First-principles data

Compound  Symmetry  Case  Theory  Remark  Electron band mass [m_e]
HgBeS2  No. 31  -  PBEsol  -  0.21
PdV2CaO8  No. 147  -  r²SCAN  -  2.78
AlInTe3  No. 11  -  SOGGA  -  0.42
AuMgRbTe2  No. 67  -  r²SCAN  doubtful  0.36
ordered In0.5Ga0.375Al0.125P  No. 115  -  PBEsol  -  0.10
ordered Ba0.25Sr0.75ClI  No. 107  -  SG4  -  0.45
ZnCu2GeSe4  No. 82  -  r²SCAN  -  0.06
HfSiC2  No. 26  -  TASK  doubtful  0.66
ordered Ge0.75Si0.25  No. 115  at a pressure of 6 GPa  LAK  doubtful  0.26
NiScLiGe  No. 216  -  HSE06  -  0.59
Cs2TeCl4I2  No. 139  -  PBEsol  -  0.36
SnPbMg2Te4  No. 25  -  PBEsol  doubtful  0.24